Computed values

[DFT (PBEsol)] MnAu2Zn in Fm-3m, No. 225, (110) surface, 6.6 Å thick film: density of states within about 0.2 eV of the Fermi level = 0.410 states/eV per atom, spin polarisation near the Fermi level = -18.08 %, largest spin moment on one atom = 4.144 μB